## 1T-HfTe2 in P-3m1, trigonal, at a pressure of 1.5 GPa
rVV10 results
calculated energy band gap: 0.00 eV

## MgZn2PBr3 in Pm
optPBE-vdW results
V/N: 28.1 Å3/atom

## BaSr3O4 in Pm-3m, at 4 GPa
rigid-ion Morse (force field) results
V/N: 17.1 Å3/atom

## monoclinic MgPb4Se5 in C2/m, monoclinic
SevenNet-l3i5 (machine-learned potential) results
frequency of the lowest Γ-point optical mode (negative values denote imaginary frequencies): 34.38 cm^-1

## orthorhombic Li2MgCl4 in Cmmm, orthorhombic
PET-OMat-S (machine-learned potential) results
V/N: 20.0 Å3/atom

## tetragonal HfCoGe in P4/nmm, tetragonal
MACE-MPA-0 (machine-learned potential) results
G_Hill: 75.58 GPa
Young's modulus (Voigt–Reuss–Hill average): 195.6 GPa
second-order elastic constant C11: 229.1 GPa
second-order elastic constant C12: 88.36 GPa
second-order elastic constant C13: 130.1 GPa
second-order elastic constant C33: 299.3 GPa

## β-Ga2O3, ε_[010] = -1%, uniaxial
DFT-PBEsol results
strain energy per atom: 0.888 meV per atom
tension-positive uniaxial stress: -2.697 GPa

## tetragonal double perovskite Sr2GaSbO6
DFT (r2SCAN) results
unit cell dimension a: 5.535 angstrom
length of lattice vector c: 7.961 angstrom
crystallographic density Dx: 6.300 g/cm^3
mean NN distance: 2.103 angstrom
experimental value: a = 7.88 Å (tetragonal), density 6.22 g/cm³ (tetragonal)

## tetragonal FeGe2 in P42/mnm, tetragonal
PBE0 results
V/N: 16.1 Å3/atom

## monoclinic Sr2CrNbO6 in C2/m, monoclinic, +3% strain along the [010] axis, no transverse cell relaxation
BEEF-vdW results
remark: not the ground state
maximum site-projected spin moment: 2.694 μ_B

## orthorhombic YScPt4Zn6 in Immm, orthorhombic
hybrid DFT (HSE06) results
V/N: 16.8 Å3/atom

## trigonal CaAl2Si2O8 in P-3, trigonal
DFT-PBEsol results
effective mass of electrons: 0.46 m₀